TiC (titanium carbide) (#225), dissolved Pd, chemical-potential range limited by precipitation of the pure elements or by vacancies forming spontaneously, without other compounds as competing phases by RPBE on r2SCAN geometries (remark: the same calculation in r2SCAN missed its lab check) => equilibrium activation energy Q for diffusion via C vacancies in the Ti-rich limit, measured from its lowest-energy site 2.48 eV, Q (V_C mechanism, equilibrium, C-rich, from the most stable site) 3.98 eV